DFT results

Boltzmann equation in the hybrid HSE06 gives CuSiF6 [P-1] (temperature: 300) a mean phonon Γ/ω (HSE06, 300 K) of 2.9 % and a coherence fraction κC/κL at 300 K (HSE06, BTE) of 7.84 %.
HSE06 predicts that tetragonal LiZnInP2 [P-4m2, #115] has a V/N of 19.7 Å3/atom.
r2SCAN with the gap of HSE06, with independent particles predicts that rhombohedral ReI3 [R-3m, #166] has an imaginary refractive index k of the film at 193 nm of 1.23 and a refractive index n of the film at 193 nm of 1.82.
r²SCAN gives cubic Ir6Zn2B [Fm-3m, #225] a V/N of 13.6 Å3/atom.
r²SCAN gives trigonal LiSrAsO4 [P31c, #159] a formation energy of -2.34 eV atom⁻¹.
r²SCAN predicts that monoclinic Sc2W4Si3C3 [C2/m, #12] has a formation energy of -0.33 eV atom⁻¹.
r²SCAN predicts that trigonal HfTeS [P-3m1, #164] has a density of 6.79 g/cm³, an E_hull (compound itself excluded from the hull) of 46 meV atom⁻¹, an atomisation energy per atom of 5.23 eV atom⁻¹ and a DOS(EF) of 0.22 per eV per atom.
r2SCAN+rVV10 gives Be8SnTe10 [P2221] a formation energy of -0.40 eV atom⁻¹.